Simulation summary

| Formula | Method | Remark | Adatom adsorption energy, E_ads = E(slab+atom) − E(slab) − E(atom) [eV] |
|---|---|---|---|
| Mg monomer on Zn(0001) | r2SCAN+rVV10 | this method missed its lab check on metal adatoms | -0.744 |
| lone tungsten atom on copper (100) carrying 25% of a monolayer of chlorine | r2SCAN+rVV10 | this method missed its lab check on metal adatoms; the adatom is metastable, as it's lower once it enters or rearranges the surface; functionals disagree on its spin; the added element's arrangement is assumed | -5.014 |
| adsorbed Mn monomer on Mo(110) stretched biaxially by 1.5% | DFT (PBEsol) | the same calculation in r2SCAN+rVV10 missed its lab check on metal adatoms | -3.702 |
| single tungsten adatom on titanium (0001) subjected to 3% in-plane biaxial compression | RPBE | the same calculation in r2SCAN+rVV10 missed its lab check on metal adatoms; functionals disagree on its spin; the clean slab's structure differs between functionals | -5.530 |
| isolated Ga atom on F–Si(111) with one F bonded to every outermost Si atom | DFT (PBEsol) | the same calculation in r2SCAN+rVV10 missed its lab check on metal adatoms; an idealized termination | -1.798 |
| isolated Os adatom on TiN(111) with O adsorbed at full coverage on the would-be N sites of the next layer | r2SCAN+rVV10 | this method missed its lab check on metal adatoms; the adatom is metastable, as it's lower once it enters or rearranges the surface; an idealized termination | -2.846 |
| a single Pd adatom on monolayer 1T-PtSe2 | r2SCAN+rVV10 | this method missed its lab check on metal adatoms | -2.713 |
| a single Pd adatom on bare monoclinic HfO2(-111) | rev-vdW-DF2 | the same calculation in r2SCAN+rVV10 missed its lab check on metal adatoms | -2.050 |
| single F adatom on a WS2 monolayer | r2SCAN+rVV10 | not checked against measurements | -1.316 |
| single Si adatom on the adsorbate-free W-terminated WC(0001) face | r2SCAN+rVV10 | not checked against measurements | -5.150 |
| Y monomer on Ir(100) | r2SCAN+rVV10 | this method missed its lab check on metal adatoms | -7.852 |
| a single In adatom on bare MgO(100) | DFT (PBEsol) | the same calculation in r2SCAN+rVV10 missed its lab check on metal adatoms | -0.767 |
| Mo adatom on pseudomorphic 2 ML Ru/Pt(111) | r2SCAN+rVV10 | this method missed its lab check on metal adatoms; the program warned about an electronic state; the added element's arrangement is assumed | -4.900 |
| single Pd adatom on clean InP(110) | DFT (PBEsol) | the same calculation in r2SCAN+rVV10 missed its lab check on metal adatoms; the adatom is metastable, as it's lower once it enters or rearranges the surface; it lies within the top layers, so is no ordinary adatom | -4.014 |
| Ti monomer on Al(100) | RPBE | the same calculation in r2SCAN+rVV10 missed its lab check on metal adatoms; functionals disagree on its spin | -3.639 |
| a single Ag adatom on Au(111) under 1.5% of biaxial tension | r2SCAN+rVV10 | this method missed its lab check on metal adatoms | -2.616 |
| adsorbed Ag monomer on Ru(0001) stretched biaxially by 3% | r2SCAN+rVV10 | this method missed its lab check on metal adatoms | -3.028 |
| In monomer on Ag(111) | RPBE | the same calculation in r2SCAN+rVV10 missed its lab check on metal adatoms | -1.706 |
| adsorbed Al monomer on W(110) stretched biaxially by 3% | DFT (PBEsol) | the same calculation in r2SCAN+rVV10 missed its lab check on metal adatoms | -4.457 |
| one adsorbed V atom on an Pd(111) substrate | RPBE | the same calculation in r2SCAN+rVV10 missed its lab check on metal adatoms; functionals disagree on its spin; the slab's magnetism may be an artefact | -4.203 |
| Cu/H/Ge(100)-(2×1) (single Cu adatom, one H per dimer atom) | DFT (PBEsol) | the same calculation in r2SCAN+rVV10 missed its lab check on metal adatoms; the adatom is metastable, as it's lower once it enters or rearranges the surface | -2.050 |
| a single P adatom on Rh(100) | RPBE | not checked against measurements | -5.835 |
| single Fe adatom on clean InAs(110) | rev-vdW-DF2 | the same calculation in r2SCAN+rVV10 missed its lab check on metal adatoms; the adatom is metastable, as it's lower once it enters or rearranges the surface; it lies within the top layers, so is no ordinary adatom; functionals disagree on its spin | -2.669 |